Calculated properties

Crystal	Space group	Case	Method	Remark	Surface formation energy [J/m²]
Pd2GaSb(100) surface	Pmn2_1	3.7 Å film	revPBE	doubtful: it includes the strain energy of another functional's geometry	0.8
KMgSb	P4/nmm	(100) surface, 14.5 Å film	vdW-DF-cx	doubtful: it includes the strain energy of another functional's geometry	0.6
YAgIn	I4mm	(110) surface, 12.4 Å film	PET-OMat-S (machine-learned potential)	-	0.7
In2GaAs2Sb(100) surface	Imm2	8.8 Å film	PET-MAD-S 1.6 (machine-learned potential)	-	0.5